InGaZnO$_{4}$ (amorphous, quench rate = 270 K/ps), O atom (bonded to 2 In and 1 Ga; 3.27 Å from the defect) at interstitial H (charge +1; as a hydroxyl; nearest metals Zn at 2.4 Å, Zn at 2.6 Å, In at 2.7 Å, Ga at 3.0 Å and In at 3.0 Å) by LAK on r2SCAN geometries (remark: such values missed their lab check; a learned potential made the glass; includes a lasting rearrangement of the glass) => ¹⁷O NMR quadrupolar coupling parameter C_Q 4.19 MHz